| formula | space group | case | functional | result | lab value |
|---|---|---|---|---|---|
| SnO | Cmce | - | HSE06 | calculated minimum vertical gap between the valence and conduction bands 2.40 eV; calculated E$_{gap}$ with SO coupling 2.03 eV | SnO (P4/nmm): smallest direct gap 2.27 eV, band gap 0.7 eV |
| Ba$_3$GeO$_5$ | I4/mcm | (100) face | r²SCAN | surface energy per unit area 0.79 J/m² | - |
| CuSbS$_3$ | R$\bar{3}$ | - | an optimally tuned hybrid (PBE-based, with a spin-orbit correction) | min. direct gap minus E$_g$ (optimally tuned hybrid DFT) 0.05 eV | - |
| zircon VScO$_4$ | - | - | a search for surface states (r2SCAN) | calculated extension of empty surface states into the gap from the conduction band edge 0.00 eV; calculated band gap narrowing due to occupied surface states 0.26 eV; calculated energy range of the band gap covered by surface states 0.26 eV | - |
| melilite-type MgBa$_2$Si$_2$O$_7$ | - | neutral O monovacancy (V$_{\mathrm{O}}$) | r²SCAN | ΔM$_{tot}$ per vacancy 0.00 μB | - |
| Bi$_2$Pd$_3$Sr | C2/m | (100) face, slab: large | r²SCAN | ΔE_O* (r2SCAN) -0.412 eV; E$_{ads}$ of OOH (r2SCAN) 2.04 eV; r2SCAN adsorption energy of O relative to that of OOH -2.45 eV | - |
| MoO$_2$Br$_2$ | Cc | - | r2SCAN+D4 | D$_{calc}$ 4.21 g/cm^3; energy relative to competing phases -38 meV/atom | - |
| Li5TaO5 | C2/m | Sn on Ta's site | the study of a defect (r2SCAN, along one configuration coordinate) | full width at half maximum of the defect emission at 300 K 0.77 eV; Huang-Rhys factor of the defect 21.8 | - |
| Pd6CuTe | C2/m | - | r²SCAN | bulk elastic modulus 160 GPa | - |
| CdTi$_4$C$_3$ | P6$_3$/mmc | - | r²SCAN | D$_{calc}$ 5.62 g/cm^3; energy relative to competing phases 8 meV/atom; cohesive energy (E$_{coh}$) 6.17 eV/atom; density of states at the Fermi level 0.26 per eV per atom | - |
| AgTe2 | C2/m | - | r2SCAN+rVV10 | bulk elastic modulus 47 GPa | - |
| NbGe$_{32}$Si$_{31}$ | P$\bar{4}$3m | - | r2SCANh | volume per atom 21.4 Å^3/atom | - |